First-principles data

tetragonal silver indium diselenide / r²SCAN / ΔE_f: -0.5 eV atom⁻¹ [lab value: formation enthalpy = -241.8 kJ/mol]